{"compound": "β-gallia", "system": "Zn_Ga-F_O associate, lowest-energy configuration for each charge state", "method": "HSE06", "remark": "not checked against measurements", "ΔE_f (q = 0) at a hydrostatic volume change ΔV/V_0 = -1.5% [meV]": 52, "ΔE_f (q = 0) at a hydrostatic volume change ΔV/V_0 = +1.5% [meV]": -53, "E_form(ε_biax = -2%) − E_form(ε_biax = 0), (001) plane, q = 0 [meV]": 91, "E_form(ε_biax = +2%) − E_form(ε_biax = 0), (001) plane, q = 0 [meV]": -101, "ΔE_f (q = 0) at -1% strain under uniaxial stress along [100] [meV]": 0, "ΔE_f (q = 0) at +1% strain under uniaxial stress along [100] [meV]": 0}
{"compound": "amorphous oxide of Ga and Zn in the atomic ratio 1:5", "system": "Zn atom (bonded to 4 O; 3.29 Å from the defect) at an O vacancy holding one H (charge -1; as H on metal; the missing O was bonded to 1 Ga and 2 Zn; nearest metals Ga at 1.5 Å, Zn at 1.5 Å, Zn at 1.9 Å, Zn at 3.1 Å and Zn at 3.2 Å)", "method": "LAK on r2SCAN geometries", "remark": "such values missed their lab check; a learned potential made the glass; it may ionize in a larger cell; metals trap two of the electrons, and in HSE06 such forms are almost never as stable as charge +1", "⁶⁷Zn C_Q [MHz]": -22.4}
{"compound": "a bilayer of PtSSe (Se-Pt-S from the bottom) on SnS2 sliding from AbC AbC to AbC BcA stacking", "system": "sites lettered from the bottom, anions in capitals, strained to a common lattice", "method": "r2SCAN+rVV10", "remark": "not checked against measurements", "interlayer binding energy (in AbC BcA stacking) [meV/Å²]": 17.37, "sliding barrier relative to AbC BcA stacking [meV per unit cell]": 21.77, "sliding barrier per area (out of AbC BcA stacking) [meV/Å²]": 1.908, "sliding barrier out of AbC AbC stacking [meV per unit cell]": 13.19, "peak interlayer shear stress (out of AbC BcA stacking) [MPa]": 421}
{"compound": "Ag at the Σ5 (001) twist boundary in face-centred cubic Ir", "system": "Γ = 1/0.74 atoms/nm²", "method": "PBEsol", "remark": "only its sign in r2SCAN was checked against measurements", "effect of solute on work of separation, per solute atom, Rice-Wang (positive = cohesion-enhancing, negative = embrittling), without solute rearrangement to other surface sites [eV]": -0.85}
{"compound": "CH2OH adsorbed on Ru(0001) precovered with 5.9 O per nm²", "system": "1.02 nm² cell", "method": "RPBE//rev-vdW-DF2", "remark": "the same calculation in rev-vdW-DF2 missed its lab check on clean surfaces", "E_f [CH₄(g)/H₂O(g)/H₂(g) reference] [eV]": 1.87, "change in E_ads with respect to the pristine surface (positive = less strongly bound) [eV]": 0.16}
{"compound": "amorphous phase of In-Ga-Zn-O with 2:1:2 cation stoichiometry", "system": "Zn atom (bonded to 4 O; 3.67 Å from the defect) at interstitial H (charge -1; as H on metal; nearest metals Zn at 1.7 Å, Ga at 2.0 Å, Zn at 2.0 Å, Ga at 3.1 Å and Zn at 3.2 Å)", "method": "r2SCAN", "remark": "not checked against measurements; a learned potential made the glass; usually not the lowest form at this charge; without the cell's charged background, about 0.2 eV higher per unit of positive charge; with the core hole its sign may differ", "ΔE_B(Zn 1s, initial state) with respect to the pristine-film Zn average [eV]": 0.23, "Zn 1s BE shift (initial state only, same atom, defective minus pristine) [eV]": 0.07}
{"compound": "amorphous phase of In-Ga-Zn-O with 3:2:1 cation stoichiometry", "system": "In atom (neighbours O at 2.13, 2.17, 2.17 and 2.22 Å; H at 1.79 Å; nearest metal In at 3.25 Å; 1.79 Å from the defect) at an O vacancy holding one H (charge -1; as H on metal; the missing O was bonded to 2 In, 1 Ga and 1 Zn; nearest metals Ga at 2.1 Å, In at 2.1 Å, Zn at 2.5 Å, In at 2.5 Å and In at 3.6 Å)", "method": "HSE06 ΔSCF on r2SCAN geometries", "remark": "not checked against measurements; a learned potential made the glass; metals trap two of the electrons, and in HSE06 such forms are almost never as stable as charge +1; includes a lasting rearrangement of the glass; without the cell's charged background, about 0.2 eV higher per unit of positive charge", "indium 3d core-level binding energy minus its mean value in the film without defects [eV]": -0.30}
{"compound": "monoclinic hafnium dioxide", "system": "Sn_Hf-S_O associate, lowest-energy configuration for each charge state", "method": "r2SCAN", "remark": "not checked against measurements", "V_rel (q = 0) [Å³]": 7.9, "rate of change of formation energy with (001) in-plane biaxial tensile strain at charge 0 [meV/%]": -222, "formation energy change per unit tensile strain under [100] uniaxial stress, defect charge 0 [meV/%]": -37}
{"compound": "sulfur grain boundary diffusion in fcc rhodium at the Σ9 (221)[1-10] symmetric tilt GB", "method": "PBEsol", "remark": "the same calculation in r2SCAN missed its lab check", "activation energy Q for diffusion parallel to [1-10], incl. any defect formation [eV]": 0.77, "activation energy Q for diffusion parallel to [11-4], incl. any defect formation [eV]": 2.85}
{"compound": "amorphous phase of In-Ga-Zn-O with 5:1:3 cation stoichiometry", "system": "O atom (of a hydroxyl; neighbours In at 2.10 Å (which has 5 O), In at 2.23 Å (6 O); H at 0.969 Å; 0.97 Å from the defect) at interstitial H (charge -1; as a hydroxyl; nearest metals In at 2.5 Å, In at 2.6 Å, In at 2.6 Å, Ga at 2.7 Å and Zn at 3.0 Å)", "method": "r2SCAN ΔSCF", "remark": "a learned potential made the glass; it may ionize in a larger cell; metals trap two of the electrons, and in HSE06 such forms are almost never as stable as charge +1; without the cell's charged background, about 0.2 eV higher per unit of positive charge", "oxygen 1s core-level binding energy minus its mean value in the film without defects [eV]": 1.70}
{"compound": "pre-reaction complex of the gas-phase ligand exchange TiH₂I₂ + BH₃ → TiH₃I + BH₂I", "system": "in the singlet electronic state", "method": "ωB97M-V//ωB97X-D3(BJ)", "remark": "not checked against measurements", "relative enthalpy at 298 K (vs. separated reactants) [kJ mol⁻¹]": -219.3}
{"compound": "the gas-phase reaction Al(CH3)3 + B(OH)(OSiH3)2 → Al(OB(OSiH3)2)(CH3)2 + CH4", "system": "second reactant: a molecular model of boron's hydroxyl; surface modeled: silica", "method": "ωB97X-D3(BJ)", "remark": "the new group bends back onto the metal, which a surface may not allow", "MBO(Al–O) for the new bond in the first product": 0.82}
{"compound": "argutite (germanium oxide)", "system": "Hg_Ge defect, overall spin moment 0 μB when the defect charge is +2, 1 μB when it is +1", "method": "HSE06", "remark": "such values missed their lab check", "Franck–Condon shift d_FC in charge state +2, from the geometry of charge state +1 [eV]": 0.78, "mean number of phonons emitted (Huang–Rhys factor) on relaxing in charge state +2 from the charge +1 geometry": 11, "effective phonon energy at charge +2, +2/+1 configuration coordinate [meV]": 59, "Franck–Condon shift d_FC in charge state +1, from the geometry of charge state +2 [eV]": 0.90, "mean number of phonons emitted (Huang–Rhys factor) on relaxing in charge state +1 from the charge +2 geometry": 13, "effective phonon energy at charge +1, +2/+1 configuration coordinate [meV]": 63}
{"compound": "Pca2₁ Hf₀.₅Zr₀.₅O₂ with 6.25% La on cation sites and 3.12% Cl on anion sites", "system": "unstressed, disorder represented by a single Hf₁₅Zr₁₅La₂O₆₂Cl₂ quasirandom cell", "method": "LDA", "⟨ε^S⟩, static relative permittivity": 23.4, "static dielectric constant for E ∥ a (long axis), clamped cell": 21.2, "clamped static relative permittivity along b": 24.8, "ε_33^S (static, polar axis c)": 24.3}
{"compound": "clean TiO₂ anatase (101)", "system": "ordered monolayer of the carboxylic acid C7HF5O2 (R-COOH → RCOO* + H*, R = pentafluorophenyl, H* on a surface anion), molecular coverage 2.07 nm⁻², 2 per periodic cell", "method": "rev-vdW-DF2", "remark": "this kind of calculation missed its lab check; such tilts were far too large", "tail tilt ⟨θ⟩ from the surface normal [deg]": 51.5}
{"compound": "fluorine interstitial near the heterointerface of an amorphous Al₂O₃ film on amorphous InGaZnO₄", "system": "0.2 Å into the amorphous Al2O3 from interface 1, bonded to 2 Al at charge +1, bonded to 3 Al at charge -1, Fermi level at the VBM of amorphous InGaZnO4, against F2 molecules", "method": "r2SCAN", "remark": "one site in one model; includes a wider rearrangement of the stack; the defect moves or rebonds away from this site; not checked against measurements", "E_f (q = +1) [eV]": -1.56}